## FePt (iron platinum) [No. 51]
GGA-PBEsol results
cell length a: 4.281 angstrom
b: 2.688 angstrom
length of lattice vector c: 4.621 angstrom
D_calc: 15.67 g/cm^3
mean nearest-neighbour (NN) spacing: 2.603 angstrom
experimental value: FePt (P4/mmm): density = 15.5 g/cm³ (equiatomic permanent-magnet alloy)

## IrCu3Al3 [No. 160]
vdW-DF results
electronic DOS in a window of about ±0.2 eV centered on the Fermi energy: 0.352 states/eV per atom

## ordered Sn0.5Ge0.5S0.5Se1.5 [No. 11], +4.5% biaxial strain in the (100) plane
mBJ results
calculated energy band gap: 0.75 eV

## Li5IrO4 [C2/m]
r²SCAN results
remark: doubtful: two programs disagree under PBEsol
maximum local spin moment: 1.392 μ_B

## RuCu2Al3 [No. 164]
r²SCAN results
D_calc: 6.571 g/cm^3
mean nearest-neighbour (NN) spacing: 2.534 angstrom
cell length a: 4.163 angstrom
length of lattice vector c: 5.204 angstrom
average distance from the Ru site to its 8 nearest neighbors: 2.575 angstrom

## RuIn3 [P42/mnm], +2% biaxial strain in the (110) plane
HSE results
perpendicular strain ε_⊥ along the (110) normal: -1.218 %

## Fe3Au8 [No. 12], no spin
r2SCAN+rVV10 results
ΔE relative to the FM-initialized calculation: 1935 meV per Fe atom

## ordered Sn0.2Si0.8C [No. 156]
r²SCAN results
stiffness matrix element C13: 57.27 GPa
stiffness matrix element C33: 512.0 GPa
stiffness matrix element C44: 134.3 GPa
Poisson's ratio (Voigt–Reuss–Hill average): 0.182
hardness (Vickers, empirical estimate): 24.65 GPa
polycrystalline P-wave velocity: 9.959 km/s

## Ta2P3 [No. 12]
rev-vdW-DF2 results
calculated energy band gap: 0.00 eV

## Ni3S4 (trinickel tetrasulfide) [No. 12]
revTPSS results
electronic DOS in a window of about ±0.2 eV centered on the Fermi energy: 0.600 states/eV per atom

## NiCu4Al2 [No. 107]
GGA-PBEsol results
E_f: -0.06 eV/atom

## Na5CuO2Te [P4/mmm], +1.2% shear strain between [100] and [001]
r²SCAN results
remark: doubtful: the cell may not be fully relaxed
hole effective mass (harmonic mean over directions): 1.282 m_e

## Pt2NiAgAl6 [No. 156]
EAM (force field) results
stiffness matrix element C11: 39.58 GPa
stiffness matrix element C12: 105.5 GPa
stiffness matrix element C13: 56.75 GPa
stiffness matrix element C33: 132.9 GPa
stiffness matrix element C44: -5.65 GPa

## ordered PtZrMo0.5W0.5S6 [No. 5]
TASK results
total magnetic moment per atom: 0.10 μ_B/atom

## B20 manganese silicide [No. 198]
vdW-DF-C09 results
calculated energy band gap: 0.00 eV
experimental value: band gap = 0 eV (a metal, no gap)

## Ti2Au2AlIn [P-4m2]
r²SCAN results
bulk elastic modulus: 124 GPa

## MgPb3S3Se [R3m], +4.5% biaxial strain in the (0001) plane, other dimensions held
r²SCAN results
50th-percentile optical transition energy: 3.527 eV
strain-induced change in total energy: 37.52 meV per atom
avg. in-plane stress (+ = tension): 4.942 GPa

## CaZn [No. 62]
r²SCAN results
electronic DOS in a window of about ±0.2 eV centered on the Fermi energy: 0.704 states/eV per atom

## In4NPBi2 [No. 156]
PET-MAD-S 1.6 (machine-learned potential) results
lowest optical-branch frequency at the BZ center (negative for an imaginary mode): 12.50 1/cm

## Ca2CdTe3 [Immm]
mTASK results
calculated lowest direct band-gap energy E_dir: 2.493 eV

## Heusler ZrCo2Al
MS0 results
total magnetic moment per atom: 0.25 μ_B/atom
experimental value: saturation moment per atom = 0.15 μB (L2_1)

## C10H4N2S2 [No. 2], +1% biaxial strain in the (010) plane, other dimensions held
DD-r2SCANH results
calculated energy band gap: 3.78 eV

## LaTa2Sn2 [No. 139]
GGA-PBEsol results
volume per atom: 23.3 Å^3/atom

## CoPd2 [No. 63], spins up-up-down-down
GGA-PBEsol results
mean nearest-neighbour (NN) spacing: 2.607 angstrom

## Sr4RhAg3 [No. 166]
r2SCAN-L results
volume per atom: 28.3 Å^3/atom

## VMoNi8 [No. 83], -0.8% uniaxial strain along [100]
PET-OMat-S (machine-learned potential) results
volume per atom: 11.3 Å^3/atom

## Ta3CoPd2Ge3 [No. 38]
MACE-MPA-0 (machine-learned potential) results
shear modulus (VRH average): 72.88 GPa
VRH Young's modulus: 193.8 GPa
Poisson's ratio (Voigt–Reuss–Hill average): 0.330
polycrystalline P-wave velocity: 4.800 km/s
isotropic aggregate V_S: 2.420 km/s
elastic-constant Debye temperature T_D: 325.4 K

## CdZr2Mo [No. 123]
PET-OMat-S (machine-learned potential) results
bulk elastic modulus: 98 GPa

## YGe3 [I4/mmm]
GGA-PBEsol results
remark: without LO-TO splitting
highest optical phonon frequency at Γ: 200 1/cm

## Y2Ni4AlGe3 [P-4m2]
GGA-PBEsol results
E_f: -0.76 eV/atom

## BaSrCrNbO6 [F-43m], spins ferromagnetic
r²SCAN results
calculated energy band gap: 1.72 eV

## ordered In0.5Ga0.5P0.75As0.25 [No. 6], -0.75% biaxial strain in the (001) plane
GGA-PBEsol results
calculated energy band gap: 0.26 eV